Computed values

a fit to the RPA's screening (on r2SCAN's bands) run on Tl2PdBr6 [R-3] finished: inverse screening length μ = 1.18 Å⁻¹
DFT-r2SCAN run on ScIrAl5 [P4/mmm] finished: magnetic moment = 0.00 μB/atom
DFT-HSE06 run on Li2BiSbO6 [R3] finished: calculated band gap = 3.32 eV
DFT-r2SCAN run on Hg2GeS4 [Pmn2_1] finished: V/N = 24.9 Å³/atom
r2SCAN+D4 run on LiBiSe2 [Fdd2] finished: V/N = 24.2 Å³/atom
DFT-PBEsol run on Mg2PdAg [Fm-3m] finished: V/N = 16.6 Å³/atom
r2SCAN, with a core hole run on Nb2Ni3Ge [P6_3/mmc], element: Ge finished: mean EB(Ge 3d5/2) with the core hole included = 28.56 eV, largest Ge 3d5/2 core-level shift between any two sites = 0.00 eV
r2SCAN+rVV10 run on Cu2FeGaTe4 [I-4] finished: magnetic moment = 0.00 μB/atom